First-principles data

Calculations on a sheet of Zr2TiTe6 [C2/m] (1 layer) with rVV10 yield an electronic density of states near the Fermi level (within about 0.2 eV) of 0.366 states/eV per atom. With r²SCAN, we obtain for the (10-11) facet of Zr5C4 [R-3m, rhombohedral] (5.7 Å film) a mean nearest-neighbour (NN) spacing of 2.149 Å, a vertical distance between the film's topmost and bottommost nuclei of 4.320 Å and a minimum interatomic distance of 2.083 Å. With HSE, we obtain for La4CoSb2 [Cmmm, orthorhombic] a ΔEf of -0.7 eV per atom. Calculations on Zr3Mn3Ge2Si [P-62m, hexagonal] with HSE yield a magnetic moment per atom of 0.9 μB/atom. Calculations on the (100) facet of Pt4CuGa [C2/m, monoclinic] (5.5 Å film) with PET-MAD-S 1.6 (machine-learned potential) yield a surface energy γ of 1.7 J/m2. Calculations on the (11-20) facet of ordered Cd0.4Zn0.6S0.4Se0.6 [R3m, rhombohedral] (8.0 Å film) with HSE yield an EA of 3.7 eV. With MACE-MPA-0+D3(BJ) (machine-learned potential), we obtain for Te(Ti) in tetragonal SrTiO3 [I4/mcm, tetragonal] (1 in 8) an energy of substitution of 7.3 eV. With rVV10, we obtain for a sheet of CrAlSe3 [Cmc21] (1 layer) a cleaving energy of 0.4 J/m2.